Calculated properties

- HfTmN2(10-17) (R-3m): PBEsol work function φ 2.62 eV
- Pb6S5(021) (C2/m): r2SCAN+rVV10 work function φ 3.36 eV
- ZrSi2 (Cmcm), (131) surface: r2SCAN work function φ 4.26 eV [experiment: ZrSi2 (Cmcm): work function 3.95 eV]
- Pd2Pb2O7(110) (Fd-3m): r2SCAN work function φ 5.57 eV